## a-Al₂O₃ (7.2 OH/nm²), C atom (bonded to O and 2 C; one of 2 alike) of intact adsorbed acetylacetone (enol), coverage 0.90 per nm²
r2SCAN ΔSCF on r2SCAN+rVV10 geometries results
remark: not checked against measurements; one small patch, and a learned potential made the glass; the surface is metastable, as it has a lower form
initial-state part of the C 1s shift (relative to C bonded to O and 2 C in gaseous Hacac, C-O 1.25 Å, C-C 1.43 to 1.50 Å): 1.30 eV

## beta-trisilicon tetranitride (P6₃/m), carbon–hafnium defect pair (CSi–HfSi), charge 0, atom: C with 3 N at 1.35 to 1.40 Å, part of the defect
r2SCAN ΔSCF results
remark: such values missed their lab check
initial-state C 1s binding-energy shift with respect to the C_Si defect with charge 0: -0.42 eV

## SiO₂ on the polar planes of SiC (4H polytype), C atom (bonded to 3 Si at 1.79 to 1.80 Å; 2.0 Å from the defect's centre; 5.9 Å into the 4H-SiC from the interface at the C face (000-1) of 4H-SiC) at a Si vacancy (charge -2; spin moment 2 μB; 3.8 Å into the 4H-SiC from the interface at the C face (000-1) of 4H-SiC) in a stack
PBEsol ΔSCF on HSE06 geometries results
remark: atoms' shifts narrowly missed their lab check; one small model of the interface
initial-state term of ΔEB(C 1s) relative to the same atom in the defect-free model: -1.80 eV
final-state component of the C 1s CLS vs. the same atom in the defect-free cell: -0.59 eV

## H/Ru(0001) (1 ML, fcc hollow), C atom (in C8H25N4Ti, which has no bond to the surface; bonded to 3 H and N; one of 8 alike) of reacted Ti(NMe2)4 (turned into C8H25N4Ti (with H from the slab, with no bond to the surface)), coverage 0.99 per nm²
r2SCAN ΔSCF on r2SCAN+rVV10 geometries results
remark: not checked against measurements; other products may be lower
initial-state part of the C 1s shift (relative to C bonded to 3 H and N in gaseous Ti(NMe2)4, a mean over 8 such atoms, after adding the adsorbate-free surface's work function): 2.57 eV

## bare (001) surface of C54-TiSi₂, C atom (bonded to H and 2 C; one of 4 alike) of intact adsorbed RuCp2, coverage 0.64 per nm²
r2SCAN ΔSCF on r2SCAN+rVV10 geometries results
remark: not checked against measurements; the thin slab distorts; the surface is metastable, as it has a lower form; partly dissociated, with a bond stretched by over 18%; a bond of the surface opens
initial-state part of the C 1s shift (relative to C bonded to H, 2 C and Ru in gaseous RuCp2, after adding the adsorbate-free surface's work function): -0.08 eV
final-state (screening) part of the C 1s shift (relative to C bonded to H, 2 C and Ru in gaseous RuCp2, after adding the adsorbate-free surface's work function): -2.28 eV

## bare (010) surface of NiSi (space group Pnma, b < a and b < c), C atom (bonded to 3 H and Al) of intact adsorbed AlMeCl2, coverage 0.89 per nm²
r2SCAN ΔSCF on r2SCAN+rVV10 geometries results
remark: not checked against measurements; the thin slab distorts; the surface is metastable, as it has a lower form; at best metastable, as a reacted form is lower
initial-state part of the C 1s shift (relative to C bonded to 3 H and Al in gaseous AlMeCl2, after adding the adsorbate-free surface's work function): -0.45 eV

## hydroxylated (1̄11) surface of monoclinic HfO₂ with 2.3 terminal and 2.3 bridging OH groups per nm², C atom (in C8H8O2Ru; bonded to O and Ru; one of 2 alike) of the adsorbed product of the step Ru(chd)(CO)3 → Ru(chd)(CO)2* + CO (chd = 1,3-cyclohexadiene), coverage 0.76 per nm²
r2SCAN ΔSCF on r2SCAN+rVV10 geometries results
remark: not checked against measurements; the product may have lower forms
initial-state part of the C 1s shift (relative to C bonded to O and Ru in gaseous Ru(chd)(CO)3): -0.21 eV

## hydroxylated (0001) slab of hexagonal La₂O₃ (OH coverage: 10.0 nm⁻²), C atom (in CH3Al; bonded to 3 H and Al) of the adsorbed product of the step O-H* + O-AlMe2* → (O)2AlMe* + CH4 (earlier: AlMe3 monomer binds at O-H and loses Me as CH4), coverage 0.83 per nm²
r2SCAN ΔSCF on r2SCAN+rVV10 geometries results
remark: not checked against measurements; one of several forms of this termination; the surface is metastable, as it has a lower form; the product may have lower forms
initial-state component of the C 1s chemical shift with respect to C with one Al and 3 H neighbours in trimethylaluminium vapour: -1.31 eV

## Cu(111) (clean surface), C atom (bonded to H, 2 C and Sc; one of 10 alike) of intact adsorbed ScCp3, coverage 1.14 per nm²
r2SCAN ΔSCF on r2SCAN+rVV10 geometries results
remark: not checked against measurements; partly dissociated, with a bond stretched by over 18%
initial-state part of the C 1s shift (relative to C bonded to H, 2 C and Sc in gaseous ScCp3, after adding the adsorbate-free surface's work function): 1.70 eV

## Si(100)-(2×1):H with H–Si–Si–H dimers, C atom (in C5H7CuO2; bonded to O and 2 C; one of 2 alike) of the adsorbed product of the step Si-H* + Cu(acac)2 → Si-Cu(acac)* + Hacac, coverage 0.85 per nm²
r2SCAN ΔSCF on r2SCAN+rVV10 geometries results
remark: not checked against measurements; the product may have lower forms
ΔBE_initial(C 1s) vs. C bonded to 4 H in CH₄(g): 3.18 eV

## α-cristobalite SiO2(101) with 4.9 single silanols per nm², C atom (in C8H17CoN2; bonded to 2 N and C) of the adsorbed product of the step O-H* + Co(iPr-amd)2 → O-Co(iPr-amd)* + HiPr-amd (iPr-amd = N,N'-diisopropylacetamidinato), coverage 0.61 per nm²
r2SCAN ΔSCF on r2SCAN+rVV10 geometries results
remark: not checked against measurements; the product may have lower forms
ΔBE_initial(C 1s) vs. C bonded to 4 H in CH₄(g): 3.34 eV